Computed values

LAK run on ZrMoSe2Te2 (P3m1) finished: density of states within about 0.2 eV of the Fermi level = 0.322 states/eV per atom
PBEsol+D3(BJ) run on HgAu2ZnGa (P3m1) (remark: doubtful: it includes the strain energy of another functional's geometry) finished: energy of formation = -0.08 eV per atom
PET-MAD-S 1.6 (machine-learned potential) run on SrAlPt2Sn (I-4m2) finished: elastic constant C44 = 37.62 GPa, Poisson's ratio (Hill average) = 0.357, longitudinal speed of sound in a polycrystal = 3.797 km/s, transverse speed of sound in a polycrystal = 1.793 km/s, elastic Debye temperature = 215.8 K
PET-OMat-S (machine-learned potential) run on BaCaCu2P2 (P-3m1) finished: shear modulus (Hill average) = 44.16 GPa, Young's modulus (Hill average) = 107.9 GPa, elastic constant C11 = 144.7 GPa, elastic constant C12 = 28.40 GPa, elastic constant C13 = 36.89 GPa, elastic constant C33 = 95.16 GPa
DD-RSH-CAM run on NaLiZrSe3 (C2/m) finished: calculated band gap = 2.21 eV
AM05 run on Ru3CuAl2 (P3m1) finished: volume = 13.5 Å³ per atom
LAK run on ScCoIr2B2 (Cccm) finished: density of states within about 0.4 eV of the Fermi level = 0.380 states/eV per atom
rigid-ion Morse (force field) run on normal spinel MgAl2O4, uniaxial strain ∥ [111]: -4.5% finished: energy relative to the unstrained cell = 18.12 meV/atom, uniaxial stress, positive in tension = -13.43 GPa
r²SCAN-L run on HfNbSe2Te2 (P-3m1) finished: density of states within about 0.2 eV of the Fermi level = 0.568 states/eV per atom
HSE06 hybrid DFT run on Li2CaTiO4 (I-42m) finished: mean electron mass = 5.28 electron masses
rVV10 run on CrSiTe3 (R-3), +0.8% uniaxial strain along [1-100] finished: lowest optical phonon at the zone centre (negative if imaginary) = 76.02 cm⁻¹
evGW@r²SCAN run on B3 MgTe, ε = +2% along [001], all other strain components zero finished: calculated smallest direct gap = 4.304 eV [lab value: unstrained MgTe (zincblende, F-43m): band gap = 3.4 eV (direct, low temperature)]
HSE03 run on LaMn2Ge2N (Cmmm), +2% biaxial strain in the (001) plane finished: volume = 17.4 Å³ per atom
DFT (PBEsol) run on CdSnSe (P3m1) finished: density of states within about 0.2 eV of the Fermi level = 0.342 states/eV per atom, mean Fermi velocity = 7.751 10⁵ m/s, shear modulus (Hill average) = 19.14 GPa, Young's modulus (Hill average) = 50.74 GPa, elastic constant C11 = 73.20 GPa, elastic constant C12 = 23.02 GPa
DFT (PBEsol) run on Zr3CN (R32) finished: elastic constant C33 = 351.7 GPa, elastic constant C44 = 106.4 GPa, Poisson's ratio (Hill average) = 0.285, longitudinal speed of sound in a polycrystal = 6.949 km/s, transverse speed of sound in a polycrystal = 3.811 km/s, elastic Debye temperature = 518.0 K
DFT (PBEsol) run on Cs2TeI6 (Fm-3m) finished: volume = 43.4 Å³ per atom
HSE06 hybrid DFT run on ScNi5 (F-43m), (111) in-plane biaxial strain of +1.6% finished: density of states within about 0.2 eV of the Fermi level = 0.737 states/eV per atom, energy relative to the unstrained cell = 5.299 meV/atom, mean in-plane stress, positive in tension = 4.428 GPa
DFT (PBEsol) run on Zr6RuAlC4 (P-6m2) finished: density of states within about 0.4 eV of the Fermi level = 0.371 states/eV per atom, shear modulus (Hill average) = 107.7 GPa, Young's modulus (Hill average) = 267.5 GPa, elastic constant C11 = 341.2 GPa, elastic constant C12 = 90.17 GPa, elastic constant C13 = 95.13 GPa
SevenNet-l3i5 (machine-learned potential) run on Ti3VSi2 (Cmmm) (remark: doubtful: it relaxed to a cell whose proportions differ from the given one's by over 8%) finished: shear modulus (Hill average) = 43.41 GPa, Young's modulus (Hill average) = 118.3 GPa, Poisson's ratio (Hill average) = 0.363, longitudinal speed of sound in a polycrystal = 6.546 km/s, transverse speed of sound in a polycrystal = 3.033 km/s, elastic Debye temperature = 415.1 K
DFT-LDA run on LaYGa2 (P4/mmm) finished: density of states within about 0.2 eV of the Fermi level = 0.570 states/eV per atom, mean Fermi velocity = 3.981 10⁵ m/s
HSE06 hybrid DFT run on LiRhPdZn (F-43m) finished: density of states within about 0.2 eV of the Fermi level = 0.382 states/eV per atom, mean Fermi velocity = 6.878 10⁵ m/s, shear modulus (Hill average) = 51.35 GPa, Young's modulus (Hill average) = 136.0 GPa, elastic constant C11 = 171.0 GPa, elastic constant C12 = 108.1 GPa
r²SCAN+D3(BJ) run on In3GaTe2SeS (Cm), +2.25% [001]/[010] shear strain (remark: without LO-TO splitting) finished: top optical phonon = 287 cm⁻¹
DFT (PBEsol) run on NaNb3O8 (C2/c) finished: elastic Debye temperature = 474.8 K
optB88-vdW run on NbIO4F2 (P1) finished: volume = 14.0 Å³ per atom